Task: estimate the r2SCAN on r2SCAN+rVV10 geometries result for a free-standing (-111) film of 6 cation layers cut from monoclinic (P21/c) ZrO2 (bare, doped with 2 La for Zr and 1 O vacancy per 44 Å² cell, dopants in the outermost cation layer) (remark: the same calculation in r2SCAN+rVV10 missed its lab check).
Answer: La segregation energy with respect to the middle of the slab (negative values favour segregation) -1.409 eV per La

Task: estimate the PBEsol on r2SCAN+rVV10 geometries result for an unsupported 6-cation-layer HfO₂ (001) slab cleaved from the monoclinic P21/c phase (2×1 cell, bare, doped with 2 La for Hf and 1 O vacancy per 53 Å² cell, dopants in the outermost cation layer) (remark: the same calculation in r2SCAN+rVV10 missed its lab check; includes a lasting rearrangement of the host; the doped film is only metastable with the dopants in the middle).
Answer: La segregation energy with respect to the middle of the slab (negative values favour segregation) -1.847 eV per La

Task: estimate the LDA on r2SCAN+rVV10 geometries result for a free-standing (001) slab of polar orthorhombic (Pca21) Hf₀.₅Zr₀.₅O₂ with 6 cation layers (polar axis c, Hf and Zr in alternate planes, 1×2 cell, with 2 × (OH⁻ added on the positive face and H⁺ added on the negative face), doped with 2 La for Hf and 1 O vacancy per 53 Å² cell, dopants in the outermost cation layer at the polarization's negative face) (remark: the same calculation in r2SCAN+rVV10 missed its lab check; the doped film is only metastable with the dopants in the middle).
Answer: La segregation energy with respect to the middle of the slab (negative values favour segregation) -1.072 eV per La